Simulation summary

Formula, Space group, System, Functional, Remark, Result
Al₂AsN, "P4/mmm, no. 123", "-4.5% uniaxial strain along [100], other dimensions held", PBE+D3(BJ), -, DOS near EF (about ±0.2 eV) 0.137 states/eV per atom; strain energy Es 21.55 meV per atom; longitudinal stress in uniaxial tension (+) or compression (−) -12.54 GPa
Pd₆Ge₂Si, "P6̄2m, no. 189", "+3.6% biaxial strain in the (0001) plane, other dimensions held", DFT-LDA, -, DOS near EF (about ±0.2 eV) 0.279 states/eV per atom
TiNbCN, "P4/mmm, no. 123", on the lattice of ZrNbCN, GGA-PBE, -, DOS near EF (about ±0.2 eV) 0.442 states/eV per atom; mean carrier speed at the Fermi energy 6.484 10⁵ m/s
MoNi4, I4/m, -, GGA-PBE, -, DOS near EF (about ±0.2 eV) 1.026 states/eV per atom
beta′-AgZn, Pm-3m, -, DFT-LDA, -, DOS near EF (about ±0.2 eV) 0.234 states/eV per atom; mean carrier speed at the Fermi energy 14.27 10⁵ m/s
Si₂GeSn, "P3m1, no. 156", +1.2% biaxial strain in the (10-10) plane, SCAN, -, DOS near EF (about ±0.2 eV) 0.018 states/eV per atom
CoGeTe₂, "C2/m, no. 12", -, DFT-LDA, -, DOS near EF (about ±0.2 eV) 0.674 states/eV per atom; mean carrier speed at the Fermi energy 5.664 10⁵ m/s
TiPtTe₄, "P2/m, no. 10", at 4 GPa, PBE+D3(BJ), -, DOS near EF (about ±0.2 eV) 0.598 states/eV per atom; degree of spin polarisation around EF 11.10 %; largest on-site spin moment 0.114 μ_B
Ni₂GeSi, "P2₁/m, no. 11", +2.4% uniaxial strain along [100], DFT-LDA, -, DOS near EF (about ±0.2 eV) 0.301 states/eV per atom
CoPt2NiSi2, R3m, -, rSCAN, -, DOS near EF (about ±0.2 eV) 0.310 states/eV per atom
Mo₂CoPdSi₂, "R3̄m, no. 166", -, r²SCAN, -, DOS near EF (about ±0.2 eV) 0.601 states/eV per atom
In3Ga2Sb5, R3m, -0.75% biaxial strain in the (0001) plane, GGA-PBEsol, doubtful, DOS near EF (about ±0.2 eV) 0.029 states/eV per atom
Ti4AgCu3, Amm2, -1% biaxial strain in the (001) plane, GGA-PBEsol, -, DOS near EF (about ±0.2 eV) 0.603 states/eV per atom; strain energy Es 1.568 meV per atom; mean in-plane stress σ∥ (positive = tensile) -1.554 GPa
VMoSe₂Te₂, -, free-standing 2D crystal, r²SCAN, -, DOS near EF (about ±0.2 eV) 0.436 states/eV per atom
rock-salt VN, "Fm3̄m, no. 225", -, GGA-PBE, -, DOS near EF (about ±0.2 eV) 0.832 states/eV per atom; mean carrier speed at the Fermi energy 4.493 10⁵ m/s
Li2IrGa, F-43m, -, MS2, -, DOS near EF (about ±0.2 eV) 0.288 states/eV per atom; mean carrier speed at the Fermi energy 8.340 10⁵ m/s